DFT results

crystal	symmetry	method	remark	result	lab value
TiCd	P4/nmm, no. 129	GGA-PBEsol	-	resistivity ρ at 300 K 22 μΩ cm	-
zinc-blende aluminum nitride	-	PBEsol on HSE06 bands + spin-orbit coupling	doubtful	electron mobility averaged over all directions at 300 K 604.0 cm² V⁻¹ s⁻¹	AlN (P63mc): electron mobility 426 cm²/(V s)